{"compound": "rhombohedral Li4NF", "space_group": "R-3m", "method": "PET-MAD-S 1.6 (machine-learned potential)", "E_f [eV atom⁻¹]": -1.3}
{"compound": "hexagonal HfTaCS", "space_group": "P-6m2", "method": "GGA-PBEsol", "E_f [eV atom⁻¹]": -1.1}
{"compound": "tetragonal Sc3Ir2Ga", "space_group": "P4/mmm", "method": "GGA-PBEsol", "E_f [eV atom⁻¹]": -0.9}
{"compound": "orthorhombic ordered ZrTiSi0.5Ge0.5", "space_group": "Imma", "method": "MS1", "remark": "doubtful: it includes the strain energy of another functional's geometry", "E_f [eV atom⁻¹]": -0.8}
{"compound": "trigonal ordered Hg0.25Cd0.75S0.5Te0.5", "space_group": "P3m1", "method": "MACE-MPA-0 (machine-learned potential)", "E_f [eV atom⁻¹]": -0.4}
{"compound": "tetragonal ordered Mg0.375Hg0.375Zn0.25O", "space_group": "P4mm", "method": "MACE-MPA-0 (machine-learned potential)", "E_f [eV atom⁻¹]": -1.4}
{"compound": "trigonal LiSnP", "space_group": "P3m1", "method": "LDA", "E_f [eV atom⁻¹]": -0.3}
{"compound": "hexagonal ZrNiAgAl", "space_group": "P-6m2", "method": "GGA-PBEsol", "E_f [eV atom⁻¹]": -0.4}